monoclinic Au7Pd5 (C2/m)
functional: EAM (force field)
bulk modulus B: 174 GPa